DFT results

* NbTaGe [P4/nmm]: r²SCAN E_f -0.4 eV atom⁻¹
* PtPdSi2 [R3m]: HSE (remark: doubtful: it includes the strain energy of another functional's geometry) E_f -0.4 eV atom⁻¹
* Al4As3Sb [P-4m2]: MS1 E_f -0.5 eV atom⁻¹
* Ca2Zn2GeSn [P-6m2]: SG4 E_f -0.5 eV atom⁻¹
* VCr2InB4 [Pmmm]: N12 E_f -0.6 eV atom⁻¹
* ZnPb4SeTe4 [Imm2]: PET-OMat-S (machine-learned potential) E_f -0.3 eV atom⁻¹
* HfTaNb2W4 [C2/m]: rMS-RPBEl (remark: doubtful: it includes the strain energy of another functional's geometry) E_f 0.0 eV atom⁻¹
* V4NiGaC2 [P-6m2]: rSCAN E_f -0.5 eV atom⁻¹